DFT results

polar orthorhombic (Pca21) HfO2, (101) film at +1% biaxial strain by r2SCAN+rVV10 (remark: not checked against measurements) -> one third of the trace of the static dielectric tensor at fixed strain 21.8, ε⊥ (static, normal to the film plane, fixed strain) 20.1, tr(ε∞)/3 4.73, κ along the long axis a (static, fixed strain) 19.1, low-frequency dielectric constant along [010], clamped cell 24.3, static dielectric constant along the polar c axis at fixed strain 21.9
Σ15 (5-12)[11-2] symmetric tilt grain boundary in diamond-cubic Si by HSE06 (remark: not checked against measurements; may depend on the cell's size) -> work of separation into two free surfaces 2.34 J m-2
gas-phase reaction Co(EtCp)2 → Co + [CH3][CH2][C]1[CH][CH][CH]([CH]2[CH][CH][CH][C]2[CH2][CH3])[CH]1 by transition-state theory on ωB97M(2)//PBE0-D3(BJ) with Lindemann falloff (remark: the same calculation in ωB97M-V missed its lab check on main-group rates; the saddle lies below the separated products; far from the other functionals; a ground state's spin is unsure; a bond opens before this saddle, over an unknown barrier; the products need a change of spin) -> log10 of the upper-bound first-order rate constant (s⁻¹) at 300 °C under 100 Pa of N₂ -32.3
CH3CH2OH adsorbed on W(110) by detailed balance with unit sticking on optB88-vdW//rev-vdW-DF2 (remark: the same calculation in rev-vdW-DF2 missed its lab check on binding energies) -> log10 k_des(200 °C) in s⁻¹ 6.2, log10 k_des(300 °C) in s⁻¹ 7.9, log10 k_des(400 °C) in s⁻¹ 9.1
CCN(a) → CN(a) + C(a) on the iridium (111) surface by r2SCAN+rVV10//rev-vdW-DF2 (remark: not checked against measurements) -> reaction energy relative to isolated adsorbed species, without coadsorbate interactions -0.10 eV
Ga–O bond breaking mediated by two HF in the Ga₂O₃ model compound Ga(OH)₂(H₂O)-OGa(OH)₂(H₂O) in water, 3 additional explicit water molecules, 1 M preassociated etchant, incoming ligand binds to the metal first by ωB97M-V/SMD//B3LYP-D4 (remark: this method missed its lab check; the metal has fewer neighbors than in many solids, so may react far more easily than its film; the metal may hold too few waters; ωB97M-V's barriers on metals are below measured ones; forms with a further bridge, which can be much lower, were left out) -> Gibbs free energy barrier at 25 °C (largest rise from the reactants or any preceding minimum) 48.4 kJ/mol, log10 of the Eyring rate constant per bond (s⁻¹) at 25 °C and 1 M preassociated etchant 4.3
the reaction CH2NH* → CHNH* + H* on Si-terminated TiSi(210) (axes b < c < a) by r2SCAN+rVV10//rev-vdW-DF2 (remark: the same calculation in rev-vdW-DF2 missed its lab check) -> Ea from the adsorbed reactant 0.70 eV, Ea,app (from the gas-phase reactant) -1.06 eV
clean TiN (100) facet, (2,4-dimethylpentadienyl)(ethylcyclopentadienyl)ruthenium adsorbed on a full inhibitor layer of acetylacetone (enol) (bound by Hacac → C5H7O2* + ½ H2; 3.4 per nm²), less one molecule per cell,, 1.78 nm² slab cell, gas phase at 10 Pa by transition-state theory on rev-vdW-DF2//r2SCAN+rVV10 (remark: not checked against measurements; its electronic state is in doubt; with estimated vibrations) -> log10(equilibrium coverage) of the molecularly adsorbed species at 250 °C, as a fraction of sites and with reactions neglected -11.1
biaxially strained H-covered Si(001)-(2×1), ε = +1.5%, reaction Sn (second layer) + Si (top layer) → Sn (top layer) + Si (second layer) (direct exchange between the top two layers; the two bonded atoms swap places directly, with no adatom or vacancy to help), surface supercell of 2.44 nm² by rev-vdW-DF2//r2SCAN+rVV10 (remark: not checked against measurements) -> energy change of the reaction 0.08 eV
a-InGaZnO (In:Ga:Zn = 1:3:6), Ga atom (bonded to 4 O; 3.27 Å from the defect) at an O vacancy (charge 0; the missing O was bonded to 1 In and 2 Zn; nearest metals Zn at 1.6 Å, Zn at 1.7 Å, In at 1.9 Å, Zn at 3.0 Å and Zn at 3.0 Å) by HSE06 on r2SCAN geometries (remark: such values missed their lab check; a learned potential made the glass) -> ⁷¹Ga quadrupolar coupling constant C_Q 9.0 MHz
gas-phase reaction Ge(tBu)Cl3 → GeHCl3 + Me2C=CH2 by CCSD(T)//PBE0-D3(BJ) (remark: not checked against measurements) -> ΔH‡ (298 K), one step 366.3 kJ/mol
InGaZnO₄ (amorphous, quench rate = 3 K/ps), In atom (neighbours O at 2.15, 2.20, 2.27, 2.28, 2.32 and 2.42 Å; nearest metal Zn at 3.16 Å; 2.58 Å from the defect) at an O vacancy (charge +1; the missing O was bonded to 3 In and 1 Zn; nearest metals In at 2.1 Å, Zn at 2.2 Å, In at 2.6 Å, In at 3.1 Å and In at 3.3 Å) by HSE06 on r2SCAN geometries (remark: a learned potential made the glass; it may ionize in a larger cell; this form is never the stable one in HSE06) -> atomic s spin population ρs in the PAW sphere 0.021 electrons, α minus β p-electron population in the atom's PAW sphere 0.006 electrons, l = 2 spin population in the atom's PAW augmentation sphere 0.001 electrons
gaseous ZnCl(dmp), dmp: 3-dimethylaminopropyl by PBE0-D3(BJ) -> Zn-Cl bond length (central atom to ligand) 2.134 angstrom, Zn-C bond length (central atom to ligand) 1.952 angstrom, Zn-N bond length (central atom to ligand) 2.231 angstrom, IAO charge on the central Zn 1.26 e, QTAIM atomic charge q(Zn) at the central atom 0.96 e
amorphous SiO₂ with 4.1 OH/nm², MoF6 adsorbed on a full inhibitor layer of acetic acid (bound by AcOH + OH* → C2H3O2* + H2O; 3.4 per nm²), less one molecule per cell,, supercell area of 1.45 nm² by optB88-vdW//r2SCAN+rVV10 (remark: not checked against measurements; one patch of a glass that a learned potential made; the slab has a lower form) -> adsorption energy for molecular (undissociated) adsorption, negative if favorable -0.31 eV
Nb7Ru6B8 in P6/m, r2SCAN structure by PBEsol -> ρ₀λ product along a (constant mean free path approximation) 38.9 ×10⁻¹⁶ Ω m², resistivity–mean free path product for transport along c, constant-λ approximation 12.0 ×10⁻¹⁶ Ω m², resistivity times electron mean free path (same λ for all states, from the directional mean of the conductivity) 22.3 ×10⁻¹⁶ Ω m²
nickel monoaluminide (NiAl) in No. 221, constant hydrostatic P = 4 GPa, tension ∥ [111], other σij relaxed, σ and ε referenced to the state under P alone by PBEsol (remark: past the first instability in r2SCAN) -> σ_true at 30% tensile strain 25.5 GPa